Computed values

Cu2ZnSiTe2Se2 in Fmm2, orthorhombic, 300 K by r2SCAN meta-GGA => lattice thermal conductivity 5.4 W m-1 K-1, κ_L (isotopically pure) 5.5 W m-1 K-1, lattice thermal conductivity at a grain size of 100 nm 2.6 W m-1 K-1, phonon thermal diffusivity D_ph 3.3 mm²/s, isochoric heat capacity Cv 1.64 MJ/(m³ K), anharmonic linewidth/frequency (heat-capacity-weighted, %) 2.0
2H-barium manganese trioxide in P6_3/mmc, hexagonal by r²SCAN+U => percent a-axis strain at 1% volumetric strain 0.37, percentage change in lattice constant c for a volume change of 1% 0.26
α-LiSiON by r2SCAN meta-GGA => pressure derivative of the highest mode frequency 5.1 cm-1/GPa, Grueneisen coefficient of the highest-lying vibrational mode 0.54, minimum phonon Gruneisen parameter with a low-frequency cutoff of 50 cm-1 0.22, bulk modulus 110 GPa
Na2Ti3Cl8 in C2/m, monoclinic, 300 K by r²SCAN+U => lattice contribution to the thermal conductivity along a within one grain of size 100 nm 1.5 W m-1 K-1, κ_L along b in a single 100 nm grain 1.6 W m-1 K-1, grain-interior phonon thermal conductivity parallel to c at 100 nm grain size 1.2 W m-1 K-1